First-principles data

Q: What does r²SCAN give for a regular As-As bond with added H and F near the interface of Al2O3 on As-terminated In0.5Ga0.5As(001) (depth 1.2 Å in the In0.5Ga0.5As, upper As-terminated (001) face against Al2O3, interface 1) (remark: one site in one model; one charge is only metastable; the defect moves or rebonds away from this site; includes a wider rearrangement of the stack; the same calculation in HSE06 missed its lab check)?
A: The (+2/+1) charge transition level above the VBM of In0.5Ga0.5As is 0.49 eV.

Task: estimate the HSE06 result for an In vacancy near the interface of pseudomorphic In0.5Ga0.5As on InP(001) (8.1 Å into the In0.5Ga0.5As from interface 1, at a site bonded to 4 As) (remark: one site in one model; a metastable level; this method missed its lab check).
Answer: (-1/-2) charge transition level above the VBM of In0.5Ga0.5As 0.35 eV, trap level (-1/-2) below E_C of In0.5Ga0.5As 0.17 eV, (-1/-2) charge transition level above the VBM of InP 0.81 eV and trap level (-1/-2) below E_C of InP 0.51 eV